Task: estimate the PBEsol result for a tetragonal Ca5PtSi2(321) slab (I4/mcm).
Answer: surface formation energy 0.77 J m-2

Q: What does r²SCAN give for a monoclinic MgB2O4(110) slab (P21/c)?
A: The surface formation energy is 1.14 J m-2.